Calculated properties

RuNi2Si6 [#164] by DFT (r2SCAN) -> density 5.260 g/cm³, mean distance to the nearest neighbour 2.345 Å, lattice constant a 3.848 Å, lattice constant c 9.526 Å, mean distance from the Ni site to its 8 nearest neighbours 2.346 Å